Calculated properties

tetragonal Ta3 V1 W4 (110) (P4/mmm, tetragonal), 11.2 Å thick film by LDA (remark: doubtful: it includes the strain energy of another functional's geometry) → surface energy γ 3.4 J/m²